Within r2SCAN+rVV10, a shorted capacitor of monoclinic (P21/c) Hf0.5Zr0.5O2 (001) between N-ended TiN(111) electrodes (8 cation planes thick, ordered alloy, clamped to the polar phase's lattice, twofold axis a along the polar phase's long axis, rock-salt TiN strained to fit the film, abrupt single-domain model, planes counted from an interface, mean of both sides) (remark: not checked against measurements; an electrode reconstructed) is found to have a mean cation Bader charge in cation plane 1 of 2.60 e, a mean cation Bader charge in cation plane 2 of 2.65 e, a mean cation Bader charge in cation plane 3 of 2.66 e and a mean cation Bader charge in cation plane 4 of 2.66 e. a short-circuited Al(111)/wurtzite AlN(0001)/Al(111) capacitor (8 cation planes thick, fcc Al strained to fit the film, abrupt single-domain model, polarized from bottom to top, with one N vacancy in the layer of cation plane 2 from the bottom, one per 58 Å², neutral cell, planes counted from the interface that the polarization points away from) was studied in r2SCAN+rVV10 (remark: not checked against measurements; an electrode reconstructed), where its mean cation Bader charge in cation plane 1 equals 2.37 e, its mean cation Bader charge in cation plane 2 equals 2.19 e, its mean cation Bader charge in cation plane 3 equals 2.40 e, its mean cation Bader charge in cation plane 4 equals 2.40 e, its mean cation Bader charge in cation plane 5 equals 2.40 e and its mean cation Bader charge in cation plane 6 equals 2.40 e. (0001)-oriented wurtzite Al0.67Sc0.33N between short-circuited titanium-terminated TiN(111) electrodes (8 cation planes thick, ordered alloy with zigzag chains of the rarer cation, rock-salt TiN strained to fit the film, abrupt single-domain model, polarized from bottom to top, with one added N atom in the layer of cation plane 4 from the bottom, one per 55 Å², neutral cell, planes counted from the interface that the polarization points away from) was studied in r2SCAN+rVV10 (remark: not checked against measurements; the electrode is strained by up to 5.6%), where its mean cation Bader charge in cation plane 1 equals 2.16 e, its mean cation Bader charge in cation plane 2 equals 2.22 e, its mean cation Bader charge in cation plane 3 equals 2.23 e, its mean cation Bader charge in cation plane 4 equals 2.22 e, its mean cation Bader charge in cation plane 5 equals 2.23 e and its mean cation Bader charge in cation plane 6 equals 2.23 e. a short-circuited Cu(001)/PbTiO3(001)/Cu(001) capacitor with a tetragonal P4mm film (16 cation planes, TiO2-terminated bottom and PbO-terminated top, fcc Cu electrodes strained to the film, abrupt single-domain model, P up after spontaneous switching from P down, planes numbered from the bottom interface) was studied in r2SCAN+rVV10 (remark: not checked against measurements; the electrode is strained by up to 8.7%), where its mean cation Bader charge in cation plane 1 equals 2.24 e, its mean cation Bader charge in cation plane 2 equals 1.44 e, its mean cation Bader charge in cation plane 3 equals 2.30 e, its mean cation Bader charge in cation plane 4 equals 1.43 e, its mean cation Bader charge in cation plane 5 equals 2.31 e and its mean cation Bader charge in cation plane 6 equals 1.43 e.